Computed values

## TiAsO4 [Cm]
r2SCAN+U results
formation energy: -2.27 eV per atom

## K3LiPu2O6 [C2/m]
DFT-r2SCAN results
mean electron effective mass: 13.00 electron masses

## Ti3Ag2 [I4/mmm]
DFT-r2SCAN results
nearest neighbours (Ti–Ag): 2.79 Å
nearest neighbours (Ti–Ti): 2.84 Å

## Y2TiIr4Ga3 [P-4m2]
DFT-r2SCAN results
interband ε2 (0.5 eV): 66
interband ε2 (0.75 eV): 41
interband ε2 (1 eV): 23
interband ε2 (1.25 eV): 27
interband ε2 (1.5 eV): 24
interband ε2 (2 eV): 18

## Li2SiO3 [Cmc21]
DFT-r2SCAN results
mean electron effective mass: 0.57 electron masses

## Nb2Co3Ru3 [Pmmm]
DFT-r2SCAN results
elastic constant (C11): 332 GPa
elastic constant (C12): 150 GPa
elastic constant (C13): 175 GPa
elastic constant (C22): 301 GPa
elastic constant (C23): 180 GPa
elastic constant (C33): 322 GPa

## Ni2Pt3Cu [P4/mmm]
DFT-r2SCAN results
states at the Fermi level: 0.82 per eV per atom

## Sr2CoPdO6 [P-1]
r2SCAN+U results
electrons per atom (filled shells, Co 3d): 6.8
band centre from the valence band top (filled shells, Co 3d): -4.29 eV
electrons per atom (filled shells, Pd 4d): 7.8
band centre from the valence band top (filled shells, Pd 4d): -4.00 eV
electrons per atom (filled shells, O 2p): 5.0
band centre from the valence band top (filled shells, O 2p): -2.59 eV

## Rb3SnSb3 [Cm]
r2SCAN+rVV10 results
formation energy: -0.49 eV per atom

## ThPd [Pnma]
DFT-r2SCAN results
elastic constant (C44): 29.9 GPa
elastic constant (C55): 11.5 GPa
elastic constant (C66): 22.9 GPa

## TiTaB2 [Amm2]
DFT-r2SCAN results
states at Fermi level with spin-orbit coupling: 0.37 per eV per atom
cohesive energy with spin-orbit coupling: 7.05 eV/atom

## KSb2Se4 [P-1]
r2SCAN+rVV10 results
formation energy: -0.57 eV per atom

## KNpO2(NO3)3 [C2/c]
r2SCAN+U results
mean Bader charge (K): 0.92 e
mean Bader charge (Np): 2.90 e
mean Bader charge (N): 0.89 e
mean Bader charge (O): -0.59 e

## Th2MgRuTl [P21/m]
DFT-r2SCAN results
states at the Fermi level: 0.59 per eV per atom

## CaScAu2Si2 [P-6m2]
DFT-r2SCAN results
colour CIELAB (L*): 73
colour CIELAB (a*): -2
colour CIELAB (b*): -3
colour CIELAB (C*): 3

## AlCrIrO6 [P42nm]
DFT-r2SCAN results
Neel temperature: 223 K
mean field temperature: 295 K
Curie Weiss temperature: -275 K
magnon bandwidth: 167 meV
fastest magnon speed: 34 km/s